DFT results

[one-shot HSE06 on r2SCAN+rVV10 orbitals and geometries] freestanding Hf0.5Zr0.5O2 membrane with (110) faces and 4 cation layers, derived from the tetragonal P42/nmc polymorph, bare surfaces, symmetry constraints applied, alternating planes of hafnium and zirconium, indices for lattice parameters 3.6, 3.6 and 5.2 Å (remark: this method missed its lab check; keeps its phase only while its symmetry is held; the k-mesh can miss a band edge): ionisation energy from the bulk band edge (mean of both faces) = 9.03 eV